Calculated properties

Ru in Fm-3m, cubic, stretched along [100] with all other stress components relaxed to a constant 8 GPa hydrostatic pressure, stress and strain in excess of their hydrostatic values by DFT (r2SCAN) (remark: past the first instability in r2SCAN) -> d_min(Ru–Ru) at peak stress (neighbor pairs of the unstrained lattice) 2.51 angstrom, longest Ru–Ru bond length at peak stress (bonds as defined in the unstrained crystal) 2.94 angstrom